crystal; symmetry; system; theory; unit-cell parameter a [Å]; cell length b [Å]; c-axis length [Å]; volumetric mass density [g/cm^3]; average nearest-neighbour interatomic distance [Å]; smallest first-neighbour distance of zinc [Å]
ordered Mg0.25Cd0.5Zn0.25Te; Cm, #8; under uniaxial strain of -1% in the [001] direction; PBE; 15.23; 4.601; 7.871; 5.045; 2.760; 2.682